[PBEsol, from the optical spectrum] HgTlBi (#156), wavelength: 800, thickness: 10: Drude plasma frequency = 7.10 eV
[r2SCAN, from the optical spectrum] ordered Ba₁.₅Ca₀.₅Pt (#160): Drude plasma frequency = 2.18 eV
[r2SCAN+rVV10, from the optical spectrum] AuSn₂P (#166): Drude plasma frequency = 7.38 eV
[r2SCAN, from the optical spectrum] Hf₃AlC₂ MAX phase (#194): Drude plasma frequency = 3.70 eV
[PBEsol, from the optical spectrum] Pd₃Pt₅P (#63), wavelength: 633, thickness: 10: Drude plasma frequency = 3.18 eV
[r2SCAN, from the optical spectrum] BaY2Bi4Te2 (P4mm): Drude plasma frequency = 4.29 eV
[r2SCAN, from the optical spectrum] SrRu₂P₂ (#139), wavelength: 633, thickness: 10: Drude plasma frequency = 3.80 eV
[r2SCAN, from the optical spectrum] CaPdP (#194): Drude plasma frequency = 5.20 eV
[r2SCAN, from the optical spectrum] BaCuIn₆ (#123): Drude plasma frequency = 4.56 eV
[r2SCAN, from the optical spectrum] NaLiAuIn (F-43m): Drude plasma frequency = 6.74 eV
[r2SCAN, from the optical spectrum] NaW₂O₂Br₆ (#71): Drude plasma frequency = 1.85 eV
[r2SCAN, from the optical spectrum] HfTaCN (#123): Drude plasma frequency = 8.08 eV
[r2SCAN, from the optical spectrum] TaVC₂ (#166): Drude plasma frequency = 4.54 eV
[r2SCAN+rVV10, from the optical spectrum] BaAu₂Bi₂ (#129): Drude plasma frequency = 4.20 eV
[r2SCAN, from the optical spectrum] CaPdAg (Pnma): Drude plasma frequency = 4.03 eV
[r2SCAN, from the optical spectrum] LiMgCdIn (#139): Drude plasma frequency = 7.79 eV
[r2SCAN+rVV10, from the optical spectrum] HfBCl (#164): Drude plasma frequency = 3.56 eV
[r2SCAN+rVV10, from the optical spectrum] YPtSi (#62): Drude plasma frequency = 4.17 eV
[r2SCAN, from the optical spectrum] Na₃BaNiGe (#129): Drude plasma frequency = 3.38 eV
[r2SCAN, from the optical spectrum] Cd₃Se (#123), wavelength: 633, thickness: 10: Drude plasma frequency = 5.49 eV
[r2SCAN+rVV10, from the optical spectrum] Li₅Sb₄ (#139): Drude plasma frequency = 7.57 eV
[r2SCAN+rVV10, from the optical spectrum] CdSb₇As (#8), wavelength: 633, thickness: 10: Drude plasma frequency = 1.65 eV
[r2SCAN, from the optical spectrum] A15 Nb₃Pt: Drude plasma frequency = 2.81 eV
[r2SCAN, from the optical spectrum] SrNi₂Si (#59): Drude plasma frequency = 4.05 eV